First-principles data

Task: estimate the DFT-LDA result for a sheet of In2BrI [Amm2] (1 layer).
Answer: cleavage energy 0.47 J/m2